First-principles data

At the r2SCAN meta-GGA level, interstitial Mg in H-free amorphous SiOC at 9% C (net charge 0, mean of per-cell minimum-energy sites) (remark: not checked against measurements; the glass is a bond-switching model) shows a solution energy relative to bulk Mg of -0.52 eV and a formation energy with μ_Mg set to the energy of an isolated Mg atom of -2.23 eV.
According to r2SCAN meta-GGA, W on Si's site in IrSi (Pnma) (remark: not checked against measurements) has a heat of solution of tungsten (references: bulk W and bulk Si) of 2.51 eV.
According to RPBE on r2SCAN geometries, the point defect Pt_C in Ti2CN (I41/amd) (chemically ordered alloy) (remark: not checked against measurements) has a Pt impurity formation energy, referenced to bulk Pt and diamond of 4.68 eV.
At the PBEsol on r2SCAN geometries level, the point defect Li_Nb in niobium disilicide (NbSi2) (P6222) (remark: not checked against measurements) shows a heat of solution of lithium (references: bulk Li and bulk Nb) of 2.51 eV.